DFT results

Crystal	Symmetry	Method	Result
tetragonal PdIn2	I4/mcm	r2SCAN	CIE L* 82; colour parameter a* 7; b* value -2; CIE 1976 a,b chroma 7
CaLaAsTe	R3m	r2SCAN+rVV10	B/G ratio 1.60; longitudinal sound velocity 4.34 km s⁻¹; speed of sound (transverse waves) 2.53 km s⁻¹; Debye velocity 2.81 km s⁻¹; Debye temperature (Θ_D) 267 K; κ_min 0.53 W m⁻¹ K⁻¹
Fe3OF5	Pmn21	r2SCAN+U	mean atomic volume 11.8 A^3/atom
tetragonal BaIrAgGa2	P4/mmm	r2SCAN	mean atomic volume 24.3 A^3/atom
cubic Au4SnSb	F-43m	r2SCAN	interband ε_2 at 3 eV 19; interband ε_2 at 5 eV 6.6
KPbGaTe3	Cmcm	r2SCAN+rVV10	mean Bader charge on potassium atoms 0.81 e; mean Bader charge on lead atoms 0.78 e; mean Bader charge on gallium atoms 0.64 e; mean Bader charge on tellurium atoms -0.74 e
triclinic C14H16CuF6N8O6S2	P-1	r2SCAN+rVV10	mean Bader basin volume V_Bader of Cu 9.9 Å^3; mean Bader basin volume V_Bader of C 9.8 Å^3; mean Bader basin volume V_Bader of O 17.1 Å^3; mean Bader basin volume V_Bader of N 12.0 Å^3; mean Bader basin volume V_Bader of H 5.2 Å^3; mean Bader basin volume V_Bader of S 4.7 Å^3
monoclinic Hf5ZrN6	C2/m	r2SCAN	interband ε_2 at 3 eV 0.84; interband ε_2 at 5 eV 2.1